According to r2SCAN, the (100) surface of titanite-type CaSi2O5 [C2/c, #15] has a surface energy σ of 0.58 J/m2.